According to HSE06, AlAg<sub>2</sub>MgBa (space group I-4m2) has a density of electronic states g(E) within roughly 0.2 eV on either side of the Fermi level of 0.420 states/eV per atom.
According to HSE06, La5RuSe4 (space group I4/m) has a density of electronic states g(E) within roughly 0.2 eV on either side of the Fermi level of 0.587 states/eV per atom.
According to rVV10, Co<sub>4</sub>FeMn<sub>5</sub> (space group P4/mmm) has a magnetic moment per atom of 1.88 μ_B/atom.
At the r²SCAN level, Pt3Se (space group Cmcm) (at 8 GPa) shows an a of 8.771 Å, a b of 5.286 Å, a cell parameter along the c axis of 5.546 Å, a crystal density of 17.16 g/cc, an average distance from each atom to its closest neighbor of 2.502 Å and a shortest Se nearest-neighbour distance of 2.468 Å.
According to PBEsol, AlZnAgPd (space group F-43m) has an average volume per atom of 14.6 Å³/atom.
According to r²SCAN, RuAc<sub>2</sub>NaSe<sub>6</sub> (space group Fm-3m) (remark: not the ground state) has a highest spin moment of any atom of 1.486 Bohr magnetons.
At the PBEsol level, SnPb<sub>5</sub>Se<sub>6</sub> (space group P-3m1) (+1% biaxial strain in the (11-20) plane) shows a strain energy of 1.650 meV per atom and a mean in-plane stress σ<sub>∥</sub> (positive = tensile) of 0.963 GPa.
According to optPBE-vdW, Ag<sub>2</sub>Nb (space group P6/mmm) (+1.12% shear strain between [0001] and [1-100]) has a density of electronic states g(E) within roughly 0.2 eV on either side of the Fermi level of 0.352 states/eV per atom, a mean Fermi speed of 4.456 10⁵ m/s, a strain energy of 0.231 meV per atom and a shear stress τ of 0.373 GPa.
According to PET-OMat-S (machine-learned potential), Fe<sub>2</sub>TaAl<sub>5</sub>Ti (space group Cm) has a G<sub>H</sub> of 47.58 GPa, a VRH Young's modulus of 124.9 GPa, a ν<sub>H</sub> of 0.312, a longitudinal wave velocity of the polycrystalline aggregate of 5.424 km/s, an aggregate shear-wave velocity V<sub>S</sub> of 2.833 km/s and a θ<sub>D</sub>^el of 384.4 K.
According to rev-vdW-DF2, LiO<sub>2</sub>Br (space group P4<sub>2</sub>/ncm) (-1.2% biaxial strain in the (001) plane) has a calculated min. direct gap of 1.169 eV.
According to r²SCAN+rVV10, TiZrSSe<sub>3</sub> (space group Pm) has a shortest S nearest-neighbour distance of 2.448 Å and a distance from S to its farthest first-shell neighbor of 2.544 Å.
At the MS0 level, Ti<sub>2</sub>MgN (space group C2/m) shows a density of electronic states g(E) within roughly 0.2 eV on either side of the Fermi level of 0.762 states/eV per atom and a mean Fermi speed of 2.434 10⁵ m/s.
At the HSE06 level, SnAu<sub>5</sub> (space group P2/m) (remark: doubtful) shows a calculated E<sub>g</sub> of 0.00 eV. Experiment gives SnAu5 (R32) a band gap of 0 eV (a metal, no gap).
At the r²SCAN+D3(BJ) level, C<sub>12</sub>H<sub>18</sub>Cd<sub>2</sub>Cl<sub>4</sub>N<sub>6</sub>Te<sub>2</sub> (space group P-1) shows an incompressibility of 12 GPa.
According to PET-OMat-S (machine-learned potential), CrMnPt6 (space group P4/mmm) has a ΔH<sub>f</sub> of -0.31 eV per atom.
According to LDA, rutile copper difluoride (space group P4<sub>2</sub>/mnm) (remark: not the ground state) has a magnetic moment per atom of 0.00 μ_B/atom.
At the Stillinger-Weber (force field) level, Zn<sub>3</sub>Cd<sub>2</sub>S<sub>2</sub>Se<sub>3</sub> (space group Imm2) shows an average volume per atom of 23.4 Å³/atom.
According to r²SCAN+D4, Au<sub>3</sub>PO<sub>4</sub> (space group I-42m) has a density of electronic states g(E) within roughly 0.2 eV on either side of the Fermi level of 0.278 states/eV per atom.
At the BEEF-vdW level, V<sub>3</sub>BaO<sub>8</sub> (space group C2/m) (+1% biaxial strain in the (001) plane) (remark: doubtful: the average over energy may be far from the value at the Fermi level itself, and can even change the other way) shows a density of electronic states g(E) within roughly 0.4 eV on either side of the Fermi level of 0.280 states/eV per atom.
At the rVV10 level, C<sub>10</sub>H<sub>10</sub>Cl<sub>2</sub>ZnN<sub>6</sub>O<sub>2</sub> (space group P-1) shows an incompressibility of 23 GPa.
At the LDA level, SnGe3Se3Te (space group Amm2) (+2% biaxial strain in the (100) plane) shows a reflectance R at λ = 589 nm of 71.16 %, an index of refraction at 589 nm of 4.108, an extinction coefficient κ (λ = 589 nm) of 5.557, an index of refraction at 193 nm of 1.174 and an extinction coefficient κ (λ = 193 nm) of 2.039.
At the HSE06 level, Pb2LaNbO6 (space group C2/m) shows a calculated E<sub>g</sub> of 3.00 eV.
At the r²SCAN-L level, elemental nitrogen (space group P-1) (at 3 GPa) (remark: doubtful) shows an orientationally averaged effective hole mass (harmonic average) of 4.697 m_e.
At the MACE-MPA-0 (machine-learned potential) level, ZnRu<sub>3</sub>Hf<sub>8</sub> (space group P4/mmm) shows a G<sub>H</sub> of 58.21 GPa, a VRH Young's modulus of 154.6 GPa, a c<sub>11</sub> of 247.7 GPa, a c<sub>12</sub> of 94.28 GPa, a c<sub>13</sub> of 112.1 GPa and a c<sub>33</sub> of 215.9 GPa.